{"formula": "gaseous B(NMe2)2", "case": "name: bis(dimethylamido)boron", "xc": "CCSD(T)//ωB97X-D3(BJ)", "remark": "not checked against measurements; the ion is at best metastable", "adiabatic electron affinity [eV]": 0.01, "anion vertical detachment energy [eV]": 0.28}
{"formula": "Hf0.5Zr0.5O2:Ga (Pca2₁, 12.5% cation-site substitution, 3.12% of O sites vacant for charge balance)", "case": "0 GPa, Hf14Zr14Ga4O62 quasirandom supercell, single configuration, single domain, 1-axis on the long axis, 3-axis on the polarization vector as defined from cubic fluorite", "xc": "r2SCAN+rVV10", "remark": "not checked against measurements", "piezoelectric constant e33 [C/m²]": -1.40, "piezoelectric constant e31 [C/m²]": -1.51, "piezoelectric constant e32 [C/m²]": -1.61, "piezoelectric constant e15 [C/m²]": -0.15, "piezoelectric constant e24 [C/m²]": 0.61}
{"formula": "a (100) superlattice of rutile TiO2 and GeO2", "case": "3 and 3 cation planes in turn, stress-free", "xc": "HSE06 on r2SCAN+rVV10 geometries", "remark": "not checked against measurements", "energy relative to 0.5 rutile TiO2 + 0.5 rutile GeO2 [meV per formula unit]": 17.9}
{"formula": "m-hafnium dioxide", "case": "Mo interstitial (Mo_i), charge +1, spin 1/2, about C1 symmetry, nucleus: O with 3 Hf at 2.12 to 2.21 Å and 1 Mo at 2.15 Å, 2.15 Å from the atom with the most spin", "xc": "DFT-HSE06", "principal ¹⁷O hyperfine value (smallest in size) [MHz]": 2.11, "principal ¹⁷O hyperfine value (middle in size) [MHz]": 4.22, "principal ¹⁷O hyperfine value (largest in size) [MHz]": -6.80, "core-polarization part of the isotropic ¹⁷O hyperfine coupling [MHz]": 1.21}
{"formula": "amorphous SiO2 with a methylated surface, used as a model of SiOCH, having 2.8 Si-CH3 and 1.4 OH per square nanometer", "case": "reaction OH* + MeSO3H → O3SMe* + H2O (MeSO3H = methanesulfonic acid), 1.45 nm² periodic slab model", "xc": "r2SCAN+rVV10", "remark": "one patch of a glass that a learned potential made; the slab may have a lower form", "length of the new Si-O bond in the product [Å]": 1.66}
{"formula": "SiFI adsorbed on Si-terminated tetragonal WSi2(112)", "xc": "r2SCAN+rVV10//rev-vdW-DF2", "remark": "the same calculation in rev-vdW-DF2 missed its lab check", "formation energy (against HF(g), SiH4(g), HI(g) and H2(g)) [eV]": -2.88}
{"formula": "zinc-blende indium(III) phosphide", "sg": "F-43m, #216", "case": "P-Si pair (P_In–Si_In), charge +1, Cs symmetry, local vibrational mode: the 3rd highest of 10 found about its light atoms", "xc": "DFT-r2SCAN", "remark": "the defect has a further local mode, which wasn't calculated; further local modes may be missing", "harmonic wavenumber [cm-1]": 394, "harmonic wavenumber (64-site cell, one k-point) [cm-1]": 396, "harmonic wavenumber (³⁰Si in place of ²⁸Si at the defect's Si) [cm-1]": 386}
{"formula": "perovskite SrSnO3", "case": "(001) film at -1% biaxial strain, space group P21/m", "xc": "DFT (LDA)", "remark": "not checked against measurements", "strain energy relative to the stress-free cell [meV per formula unit]": 11.4, "mean in-plane stress (positive if tensile) [GPa]": -2.9}
{"formula": "AlN(10-10) fully covered with Al–NH2 and N–H groups (one adsorbate per top-layer Al or N)", "case": "band of the C-H stretch of CH3 bonded to N (the highest in wavenumber of 3 such; 3 modes per cell) at the reacting site after the step N-H* + Hf(NMe2)4 → N-Hf(NMe2)3* + HNMe2, slab model with a cell area of 0.9 nm²", "xc": "DFT-PBEsol", "remark": "not checked against measurements; the product may have lower forms", "infrared intensity (per cell, field normal to the surface) [km/mol]": 2.1}
{"formula": "bare Ir(111)", "case": "C atom (in C2H6In; bonded to 3 H and In; one of 2 alike) of the adsorbed product of the step InMe3 → InMe2* + Me*, coverage 0.98 per nm²", "xc": "r2SCAN+rVV10", "remark": "the product may have lower forms", "bond length C-H [Å]": 1.09, "bond length C-In [Å]": 2.18, "height above the adsorbate-free surface's top heavy atom [Å]": 3.5}
{"formula": "alpha-aluminium oxide", "case": "Cr-on-Al substitution (Cr_Al), total magnetization (μB): 3 for q = 0, 4 for q = -1", "xc": "DFT-r2SCAN", "mass-weighted displacement ΔQ between the charge states (0/-1) [amu^½ Å]": 1.65, "largest displacement of an atom between the charge states (0/-1) [Å]": 0.15}
{"formula": "gas-phase reaction Fe(C4H6)(CO)3 → Fe(C4H6)(CO)2 + CO", "case": "C4H6: butadiene", "xc": "a collision-limit estimate on r2SCAN-D4//PBE0-D3(BJ)", "remark": "not checked against measurements; a ground state's spin is unsure", "log10 of an upper bound on the high-pressure rate constant in s⁻¹ (200 °C)": -4.4, "log10 of an upper bound on the high-pressure rate constant in s⁻¹ (300 °C)": -0.2, "log10 of an upper bound on the high-pressure rate constant in s⁻¹ (400 °C)": 2.7}